First-principles data

We ran r2SCAN meta-GGA on Ca2ZnGa (P4/mmm) and found that its plasma energy is 5.52 eV, its root mean square (RMS) electron velocity on the Fermi surface is 7.39 ×10⁵ m/s, its resistivity–mean free path product (ρλ) is 12.8 ×10⁻¹⁶ Ω m², its lowest free-carrier plasma energy is 4.86 eV, its largest principal plasma frequency is 5.83 eV and its ρλ product along the best axis is 11.6 ×10⁻¹⁶ Ω m².

When monoclinic LaMn3Si2 (C2/m, no. 12) is calculated with r2SCAN meta-GGA, the plasma energy is 1.62 eV, the root mean square (RMS) electron velocity on the Fermi surface is 1.61 ×10⁵ m/s, the resistivity–mean free path product (ρλ) is 33.9 ×10⁻¹⁶ Ω m², the lowest free-carrier plasma energy is 1.32 eV, the largest principal plasma frequency is 1.96 eV and the ρλ product along the best axis is 25.9 ×10⁻¹⁶ Ω m².

When orthorhombic Pt2NiGe (Fmmm, no. 69) is calculated with r2SCAN meta-GGA, the plasma energy is 1.70 eV, the root mean square (RMS) electron velocity on the Fermi surface is 2.60 ×10⁵ m/s, the resistivity–mean free path product (ρλ) is 48.1 ×10⁻¹⁶ Ω m², the lowest free-carrier plasma energy is 1.58 eV, the largest principal plasma frequency is 1.79 eV and the ρλ product along the best axis is 43.4 ×10⁻¹⁶ Ω m².

When orthorhombic Ti4IrN2 (Cmcm, no. 63) is calculated with r2SCAN meta-GGA, the plasma energy is 3.27 eV, the root mean square (RMS) electron velocity on the Fermi surface is 3.65 ×10⁵ m/s, the resistivity–mean free path product (ρλ) is 17.4 ×10⁻¹⁶ Ω m², the lowest free-carrier plasma energy is 2.35 eV, the largest principal plasma frequency is 3.83 eV and the ρλ product along the best axis is 13.2 ×10⁻¹⁶ Ω m².

When orthorhombic Sr2IrCuAl4 (Amm2, no. 38) is calculated with r2SCAN meta-GGA, the plasma energy is 3.65 eV, the root mean square (RMS) electron velocity on the Fermi surface is 5.01 ×10⁵ m/s, the resistivity–mean free path product (ρλ) is 20.0 ×10⁻¹⁶ Ω m², the lowest free-carrier plasma energy is 3.06 eV, the largest principal plasma frequency is 4.43 eV and the ρλ product along the best axis is 14.7 ×10⁻¹⁶ Ω m².

When monoclinic Sc2Zn2Ga (C2/m, no. 12) is calculated with r2SCAN meta-GGA, the plasma energy is 3.00 eV, the root mean square (RMS) electron velocity on the Fermi surface is 2.90 ×10⁵ m/s, the resistivity–mean free path product (ρλ) is 17.2 ×10⁻¹⁶ Ω m², the lowest free-carrier plasma energy is 2.82 eV, the largest principal plasma frequency is 3.18 eV and the ρλ product along the best axis is 16.1 ×10⁻¹⁶ Ω m².

We ran r2SCAN meta-GGA on Sr4CaMg5 (P4/mmm) and found that its plasma energy is 4.54 eV, its root mean square (RMS) electron velocity on the Fermi surface is 5.73 ×10⁵ m/s, its resistivity–mean free path product (ρλ) is 14.9 ×10⁻¹⁶ Ω m², its lowest free-carrier plasma energy is 4.46 eV, its largest principal plasma frequency is 4.58 eV and its ρλ product along the best axis is 14.7 ×10⁻¹⁶ Ω m².

When ScTiGe4 (Amm2) is calculated with r2SCAN meta-GGA, the plasma energy is 3.85 eV, the root mean square (RMS) electron velocity on the Fermi surface is 5.63 ×10⁵ m/s, the resistivity–mean free path product (ρλ) is 20.6 ×10⁻¹⁶ Ω m², the lowest free-carrier plasma energy is 2.49 eV, the largest principal plasma frequency is 4.83 eV and the ρλ product along the best axis is 14.3 ×10⁻¹⁶ Ω m².

We ran r2SCAN meta-GGA on hexagonal Hf4GaC2Se (P-6m2, no. 187) and found that its plasma energy is 3.39 eV, its root mean square (RMS) electron velocity on the Fermi surface is 6.35 ×10⁵ m/s, its resistivity–mean free path product (ρλ) is 27.5 ×10⁻¹⁶ Ω m², its lowest free-carrier plasma energy is 2.22 eV, its largest principal plasma frequency is 3.85 eV and its ρλ product along the best axis is 21.9 ×10⁻¹⁶ Ω m².

When Y3MgAg4 (P4/mmm) is calculated with r2SCAN meta-GGA, the plasma energy is 4.61 eV, the root mean square (RMS) electron velocity on the Fermi surface is 5.21 ×10⁵ m/s, the resistivity–mean free path product (ρλ) is 12.7 ×10⁻¹⁶ Ω m², the lowest free-carrier plasma energy is 4.57 eV, the largest principal plasma frequency is 4.69 eV and the ρλ product along the best axis is 12.0 ×10⁻¹⁶ Ω m².

When tetragonal TiV5Mn4 (P4/mmm, no. 123) is calculated with r2SCAN meta-GGA, the plasma energy is 3.72 eV, the root mean square (RMS) electron velocity on the Fermi surface is 3.35 ×10⁵ m/s, the resistivity–mean free path product (ρλ) is 13.2 ×10⁻¹⁶ Ω m², the lowest free-carrier plasma energy is 2.61 eV, the largest principal plasma frequency is 4.16 eV and the ρλ product along the best axis is 10.7 ×10⁻¹⁶ Ω m².

When tetragonal NbPt6Sn (P4/mmm, no. 123) is calculated with r2SCAN meta-GGA, the plasma energy is 3.00 eV, the root mean square (RMS) electron velocity on the Fermi surface is 2.97 ×10⁵ m/s, the resistivity–mean free path product (ρλ) is 18.4 ×10⁻¹⁶ Ω m², the lowest free-carrier plasma energy is 2.86 eV, the largest principal plasma frequency is 3.26 eV and the ρλ product along the best axis is 16.7 ×10⁻¹⁶ Ω m².

We ran r2SCAN meta-GGA on La8Zn2Si (C2/m) and found that its plasma energy is 2.16 eV, its root mean square (RMS) electron velocity on the Fermi surface is 2.38 ×10⁵ m/s, its resistivity–mean free path product (ρλ) is 27.9 ×10⁻¹⁶ Ω m², its lowest free-carrier plasma energy is 1.91 eV, its largest principal plasma frequency is 2.46 eV and its ρλ product along the best axis is 23.8 ×10⁻¹⁶ Ω m².

We ran r2SCAN meta-GGA on tetragonal MoFeNiPt (I-4m2, no. 119) and found that its plasma energy is 3.80 eV, its root mean square (RMS) electron velocity on the Fermi surface is 3.23 ×10⁵ m/s, its resistivity–mean free path product (ρλ) is 12.7 ×10⁻¹⁶ Ω m², its lowest free-carrier plasma energy is 3.36 eV, its largest principal plasma frequency is 4.00 eV and its ρλ product along the best axis is 11.3 ×10⁻¹⁶ Ω m².

We ran r2SCAN meta-GGA on Ti4SnSe8 (R-3m) and found that its plasma energy is 1.43 eV, its root mean square (RMS) electron velocity on the Fermi surface is 1.94 ×10⁵ m/s, its resistivity–mean free path product (ρλ) is 51.2 ×10⁻¹⁶ Ω m², its lowest free-carrier plasma energy is 0.66 eV, its largest principal plasma frequency is 1.69 eV and its ρλ product along the best axis is 36.9 ×10⁻¹⁶ Ω m².

When tetragonal CuFeCrS4 (P4_122, no. 91) is calculated with r2SCAN meta-GGA, the plasma energy is 0.33 eV, the root mean square (RMS) electron velocity on the Fermi surface is 1.00 ×10⁵ m/s, the resistivity–mean free path product (ρλ) is 505 ×10⁻¹⁶ Ω m², the lowest free-carrier plasma energy is 0.33 eV, the largest principal plasma frequency is 0.34 eV and the ρλ product along the best axis is 482 ×10⁻¹⁶ Ω m².

When triclinic RhV3S6 (P-1, no. 2) is calculated with r2SCAN meta-GGA, the plasma energy is 0.28 eV, the root mean square (RMS) electron velocity on the Fermi surface is 1.26 ×10⁵ m/s, the resistivity–mean free path product (ρλ) is 879 ×10⁻¹⁶ Ω m², the lowest free-carrier plasma energy is 0.22 eV, the largest principal plasma frequency is 0.33 eV and the ρλ product along the best axis is 654 ×10⁻¹⁶ Ω m².

When cubic Ca6Mg2P (Fm-3m, no. 225) is calculated with r2SCAN meta-GGA, the plasma energy is 3.00 eV, the root mean square (RMS) electron velocity on the Fermi surface is 3.98 ×10⁵ m/s, the resistivity–mean free path product (ρλ) is 23.4 ×10⁻¹⁶ Ω m² and the degree of transport spin polarisation is -7 %.

When hexagonal Hf3Ni2Cu3 (P-62m, no. 189) is calculated with r2SCAN meta-GGA, the plasma energy is 3.72 eV, the root mean square (RMS) electron velocity on the Fermi surface is 3.67 ×10⁵ m/s, the resistivity–mean free path product (ρλ) is 14.7 ×10⁻¹⁶ Ω m², the lowest free-carrier plasma energy is 2.86 eV, the largest principal plasma frequency is 5.00 eV and the ρλ product along the best axis is 9.09 ×10⁻¹⁶ Ω m².

We ran r2SCAN meta-GGA on tetragonal ScRhPd2 (P4/mmm, no. 123) and found that its plasma energy is 5.03 eV, its root mean square (RMS) electron velocity on the Fermi surface is 3.79 ×10⁵ m/s, its resistivity–mean free path product (ρλ) is 8.05 ×10⁻¹⁶ Ω m², its lowest free-carrier plasma energy is 4.81 eV, its largest principal plasma frequency is 5.43 eV and its ρλ product along the best axis is 6.58 ×10⁻¹⁶ Ω m².

When orthorhombic BaLaAg5Al5 (Pmmm, no. 47) is calculated with r2SCAN meta-GGA, the plasma energy is 4.59 eV, the root mean square (RMS) electron velocity on the Fermi surface is 6.89 ×10⁵ m/s, the resistivity–mean free path product (ρλ) is 16.9 ×10⁻¹⁶ Ω m², the lowest free-carrier plasma energy is 4.35 eV, the largest principal plasma frequency is 4.73 eV and the ρλ product along the best axis is 15.9 ×10⁻¹⁶ Ω m².

We ran r2SCAN meta-GGA on tetragonal Mo5Pt4 (I4/mmm, no. 139) and found that its plasma energy is 4.19 eV, its root mean square (RMS) electron velocity on the Fermi surface is 3.63 ×10⁵ m/s, its resistivity–mean free path product (ρλ) is 11.4 ×10⁻¹⁶ Ω m², its lowest free-carrier plasma energy is 4.12 eV, its largest principal plasma frequency is 4.33 eV and its ρλ product along the best axis is 10.5 ×10⁻¹⁶ Ω m².

When orthorhombic NdMg5Ni (Cmcm, no. 63) is calculated with r2SCAN meta-GGA, the plasma energy is 3.43 eV, the root mean square (RMS) electron velocity on the Fermi surface is 5.00 ×10⁵ m/s, the resistivity–mean free path product (ρλ) is 22.7 ×10⁻¹⁶ Ω m², the lowest free-carrier plasma energy is 2.38 eV, the largest principal plasma frequency is 4.73 eV and the ρλ product along the best axis is 13.0 ×10⁻¹⁶ Ω m².

When Sr2NiSn6 (Amm2) is calculated with r2SCAN meta-GGA, the plasma energy is 4.32 eV, the root mean square (RMS) electron velocity on the Fermi surface is 7.21 ×10⁵ m/s, the resistivity–mean free path product (ρλ) is 20.2 ×10⁻¹⁶ Ω m², the lowest free-carrier plasma energy is 1.57 eV, the largest principal plasma frequency is 5.43 eV and the ρλ product along the best axis is 13.5 ×10⁻¹⁶ Ω m².

When monoclinic La4BiPS2 (P2/m, no. 10) is calculated with r²SCAN+rVV10, the plasma energy is 3.20 eV, the root mean square (RMS) electron velocity on the Fermi surface is 5.19 ×10⁵ m/s, the resistivity–mean free path product (ρλ) is 26.1 ×10⁻¹⁶ Ω m², the lowest free-carrier plasma energy is 2.95 eV, the largest principal plasma frequency is 3.48 eV and the ρλ product along the best axis is 22.5 ×10⁻¹⁶ Ω m².

When Hf4CP2N (P-3m1) is calculated with r2SCAN meta-GGA, the plasma energy is 3.94 eV, the root mean square (RMS) electron velocity on the Fermi surface is 5.20 ×10⁵ m/s, the resistivity–mean free path product (ρλ) is 17.1 ×10⁻¹⁶ Ω m², the lowest free-carrier plasma energy is 2.61 eV, the largest principal plasma frequency is 4.47 eV and the ρλ product along the best axis is 13.7 ×10⁻¹⁶ Ω m².

When tetragonal TiRhAu2 (P4/nmm, no. 129) is calculated with r2SCAN meta-GGA, the plasma energy is 4.15 eV, the root mean square (RMS) electron velocity on the Fermi surface is 4.09 ×10⁵ m/s, the resistivity–mean free path product (ρλ) is 12.9 ×10⁻¹⁶ Ω m², the lowest free-carrier plasma energy is 4.05 eV, the largest principal plasma frequency is 4.34 eV and the ρλ product along the best axis is 10.6 ×10⁻¹⁶ Ω m².

We ran r2SCAN meta-GGA on orthorhombic ordered In1.5Ga1.5Sn4 (Immm, no. 71) and found that its plasma energy is 5.83 eV, its root mean square (RMS) electron velocity on the Fermi surface is 8.60 ×10⁵ m/s, its resistivity–mean free path product (ρλ) is 13.3 ×10⁻¹⁶ Ω m², its lowest free-carrier plasma energy is 5.71 eV, its largest principal plasma frequency is 6.00 eV and its ρλ product along the best axis is 12.5 ×10⁻¹⁶ Ω m².

We ran r2SCAN meta-GGA on tetragonal HfTiAuIn (P4mm, no. 99) and found that its plasma energy is 4.35 eV, its root mean square (RMS) electron velocity on the Fermi surface is 4.48 ×10⁵ m/s, its resistivity–mean free path product (ρλ) is 12.3 ×10⁻¹⁶ Ω m², its lowest free-carrier plasma energy is 3.32 eV, its largest principal plasma frequency is 4.79 eV and its ρλ product along the best axis is 10.2 ×10⁻¹⁶ Ω m².

When trigonal NiCuAs2 (P-3m1, no. 164) is calculated with r2SCAN meta-GGA, the plasma energy is 6.04 eV, the root mean square (RMS) electron velocity on the Fermi surface is 7.97 ×10⁵ m/s, the resistivity–mean free path product (ρλ) is 11.2 ×10⁻¹⁶ Ω m², the lowest free-carrier plasma energy is 5.01 eV, the largest principal plasma frequency is 6.49 eV and the ρλ product along the best axis is 9.84 ×10⁻¹⁶ Ω m².

We ran r²SCAN+rVV10 on hexagonal La6FeTe2 (P-62m, no. 189) and found that its plasma energy is 1.37 eV, its root mean square (RMS) electron velocity on the Fermi surface is 1.56 ×10⁵ m/s, its resistivity–mean free path product (ρλ) is 44.8 ×10⁻¹⁶ Ω m², its lowest free-carrier plasma energy is 1.12 eV, its largest principal plasma frequency is 1.76 eV and its ρλ product along the best axis is 29.6 ×10⁻¹⁶ Ω m².

When orthorhombic Sm2Co3Ga9 (Cmcm, no. 63) is calculated with r2SCAN meta-GGA, the plasma energy is 2.77 eV, the root mean square (RMS) electron velocity on the Fermi surface is 3.49 ×10⁵ m/s, the resistivity–mean free path product (ρλ) is 24.0 ×10⁻¹⁶ Ω m², the lowest free-carrier plasma energy is 2.13 eV, the largest principal plasma frequency is 3.07 eV and the ρλ product along the best axis is 19.6 ×10⁻¹⁶ Ω m².